Calculated properties

* Zn on Ga's site with added H near the interface of Si3N4 on the polar faces of GaN, 3.5 Å into the GaN from interface 1, the Ga face, (0001), of GaN against Si3N4: HSE06 hybrid DFT (remark: one site in one model; shallow levels aren't counted; its depth differs with its charge) stable charge across the gap of GaN 0.00 e
* Ga substituting for Al near the interface of Al₂O₃ on GaN(0001), 0.9 Å into the amorphous Al2O3 from interface 2, the N face, (000-1), of GaN against Al2O3, at a site bonded to 1 N + 3 O: HISS (remark: one site in one model; shallow levels aren't counted) stable charge across the gap of GaN 0.00 e